First-principles data

formula  space group  system  theory  remark  result  expt.
CuO  P42/mmc  -1% uniaxial strain parallel to [110]  PBE  -  N(E) within ~0.2 eV of E_F 0.564 states/eV per atom; average v_F 2.910 10⁵ m/s; E(ε) − E(0) 0.101 meV/atom; uniaxial stress (+ tensile, − compressive) -0.291 GPa  -
Ge2CTe6  C222  -  LDA  doubtful  N(E) within ~0.2 eV of E_F 0.268 states/eV per atom  -
Cu  Fm-3m  -  PBEsol+SOC  -  N(E) within ~0.2 eV of E_F 0.296 states/eV per atom; average v_F 10.96 10⁵ m/s  -
ZrTaSi4  F222  +2% uniaxial strain parallel to [001]  PBE  -  N(E) within ~0.2 eV of E_F 0.238 states/eV per atom; E(ε) − E(0) 6.438 meV/atom; uniaxial stress (+ tensile, − compressive) 6.489 GPa  -
NbMoCN  R3m  (0001) biaxial strain, ε = -2%  WC  -  N(E) within ~0.2 eV of E_F 0.380 states/eV per atom; average v_F 5.396 10⁵ m/s; E(ε) − E(0) 15.72 meV/atom; average of the two in-plane principal stresses (tension taken as positive) -11.57 GPa  -
LaPt5  P6/mmm  -  PBE  -  N(E) within ~0.2 eV of E_F 0.717 states/eV per atom  -
trigonal BaSi2  -  (0001) biaxial strain, ε = -4.5%  r2SCAN  -  N(E) within ~0.2 eV of E_F 0.247 states/eV per atom; average v_F 5.781 10⁵ m/s; E(ε) − E(0) 50.00 meV/atom; average of the two in-plane principal stresses (tension taken as positive) -7.400 GPa  -
Ga2Al2N3As  Cm  (010) biaxial strain, ε = +3%  LDA  -  N(E) within ~0.2 eV of E_F 0.091 states/eV per atom; E(ε) − E(0) 17.23 meV/atom; average of the two in-plane principal stresses (tension taken as positive) 6.731 GPa  -
ordered Ta0.5Nb0.5N  Imm2  -  PBEsol  -  N(E) within ~0.2 eV of E_F 0.080 states/eV per atom  -
Ga  Cmce  (100) biaxial strain, ε = +3.6%  PBE+rVV10L  -  N(E) within ~0.2 eV of E_F 0.228 states/eV per atom; E(ε) − E(0) 10.07 meV/atom; average of the two in-plane principal stresses (tension taken as positive) 2.403 GPa  -
CrPAs  C2/m  shear strain of +1.5% between the [010] and [001] directions  r2SCAN  -  N(E) within ~0.2 eV of E_F 0.203 states/eV per atom  -
Ta5Al2C3  R-3m  (0001) biaxial strain, ε = -1%  BLYP  -  N(E) within ~0.2 eV of E_F 0.179 states/eV per atom  -
TaPbSe2  P-6m2  -  PBE+SOC  -  N(E) within ~0.2 eV of E_F 0.431 states/eV per atom; average v_F 4.698 10⁵ m/s  -
W2MoSi6  Fmmm  -  r2SCAN  doubtful  N(E) within ~0.2 eV of E_F 0.072 states/eV per atom  -
ordered NiSi0.25Ge0.75  Pm  (001) biaxial strain, ε = +2%  PBE  -  N(E) within ~0.2 eV of E_F 0.298 states/eV per atom; E(ε) − E(0) 7.053 meV/atom; average of the two in-plane principal stresses (tension taken as positive) 4.055 GPa  -
ordered Hf0.5Ti0.5C  R-3m  -  PBEsol  -  N(E) within ~0.2 eV of E_F 0.149 states/eV per atom; directionally averaged bare plasma frequency 3.586 eV; Drude plasma frequency for light polarized in the basal plane 3.534 eV; c-axis unscreened plasma energy 3.687 eV; orientationally averaged ρλ figure of merit 24.61 10⁻¹⁶ Ω m²; product of resistivity and electron mean free path in the ab plane 26.02 10⁻¹⁶ Ω m²  -
Co2HfSi2  I4/mmm  (001) biaxial strain, ε = -2.4%  LDA (VWN)  -  N(E) within ~0.2 eV of E_F 0.431 states/eV per atom  -
MgPbBi2  P4/mmm  -  PBEsol  -  N(E) within ~0.2 eV of E_F 0.498 states/eV per atom; average v_F 9.442 10⁵ m/s  -
ordered Ge0.25Si0.75C  Pmm2  -  r²SCAN+rVV10  -  N(E) within ~0.2 eV of E_F 0.160 states/eV per atom  -
Nb3Co3Ge2Si  P-62m  -  PBE  -  N(E) within ~0.2 eV of E_F 0.693 states/eV per atom; electron spin polarization in an energy window around E_F 10.75 %; maximum spin magnetic moment on a single atom 0.493 μ_B  -
CdGa2SiO6  P-6m2  -  PBEsol  -  N(E) within ~0.2 eV of E_F 0.057 states/eV per atom  -
δ-WN  -  -  PBE  -  N(E) within ~0.2 eV of E_F 0.522 states/eV per atom; average v_F 6.949 10⁵ m/s; Hill shear modulus 167.7 GPa; polycrystalline Young's modulus (Hill) 438.1 GPa; elastic stiffness coefficient c11 647.0 GPa; elastic stiffness coefficient c12 192.2 GPa  WN (phase not stated): Young's modulus = 390 GPa (single crystal)
Zr2CSn MAX phase  -  (0001) biaxial strain, ε = +0.75%  PBE  -  N(E) within ~0.2 eV of E_F 0.390 states/eV per atom  -
MnCoB4  Pmm2  +1.2% biaxial strain in the (001) plane  revPBE  -  N(E) within ~0.2 eV of E_F 0.264 states/eV per atom  -